AlGaCa2Li2N4 (#4)
functional: r2SCAN+rVV10
formation energy from the elements: -1.10 eV/atom

SnFeW (#216), temperature: 300
functional: r2SCAN
largest principal value of the r2SCAN BTE lattice thermal conductivity tensor at 300 K: 21.04 W/m·K
isotope-pure κph at T = 300 K, averaged over directions (BTE, r2SCAN): 21.57 W/m·K
Γ_4ph/Γ_total of heat-carrying phonons at 300 K (r2SCAN, BTE): 4.1 %
phonon mean free path at 50% cumulative lattice thermal conductivity at 300 K (BTE, r2SCAN): 49.1 nm
κph,a (300 K, r2SCAN BTE): 21.04 W/m·K
κph(300 K) parallel to b from the Peierls–Boltzmann equation at the r²SCAN level: 21.04 W/m·K

LiNbO3 (Pna21)
functional: HSE06
net magnetization: 0.00 Bohr magnetons per atom

Ba3Ti3O6(BO3)2 (P31m)
functional: r2SCANh, of the electrons alone, at long wavelengths
birefringence: 0.056
refraction index: 2.025

BaGaSi5 (Pnma)
functional: r2SCAN
V/N: 20.7 Å3/atom

TlPd5Te2 (#139)
functional: r2SCAN+rVV10
net magnetization: 0.00 Bohr magnetons per atom

NbNiLaBaO6 (#11)
functional: HSE06, on the structure from r2SCAN+U, of the electrons alone, at long wavelengths
refraction index: 2.164
birefringence: 0.078

Sn2FeSbO8 (#71)
functional: r2SCAN+U
V/N: 11.6 Å3/atom

VS3 (P21/m)
functional: r2SCAN+rVV10
remark: without scattering by spins
κph,a (300 K, r2SCAN BTE): 9.52 W/m·K
κph(300 K) parallel to b from the Peierls–Boltzmann equation at the r²SCAN level: 13.35 W/m·K
c-axis phonon thermal conductivity κph at T = 300 K (Boltzmann transport equation, r²SCAN meta-GGA): 1.38 W/m·K
isotope-pure κph at T = 300 K, averaged over directions (BTE, r2SCAN): 8.09 W/m·K
largest principal value of the r2SCAN BTE lattice thermal conductivity tensor at 300 K: 13.35 W/m·K

NbTaC (#156)
functional: r2SCAN
net magnetization: 0.00 Bohr magnetons per atom

ZnAlAsS (R3m)
functional: HSE06
computed minimum direct band gap: 2.27 eV

MoFeO3 (#2)
functional: r2SCAN+U with independent particles and r2SCAN+U's gap, where absorption reaches 1 per μm
absorption onset (α = 1 μm⁻¹): 1.07 eV

BeAcSi (#194)
functional: r2SCAN
Δω = ω(compressed) − ω0 of the highest Raman-active mode at 1% linear compression: 21.8 cm^-1

kotulskite (PdTe) (P63/mmc)
functional: anisotropic Eliashberg theory in r2SCAN
anisotropic Eliashberg Tc (r2SCAN): 4.2 K
measured: superconducting temperature 3.85 K (NiAs type, depends on preparation and exact stoichiometry)

Os2IrTe6 (#62)
functional: r2SCAN
bulk modulus B: 117 GPa

Zn2GeSiN4 (#82), temperature: 600, bands: hse06, doping: 21
functional: Boltzmann transport with scattering in proportion to the density of states (r2SCAN's bands fitted to HSE06's, with spin-orbit coupling)
Seebeck coefficient α with DOS-proportional scattering at a p-type doping level of 10²¹ cm⁻³ and 600 K: 172 uV/K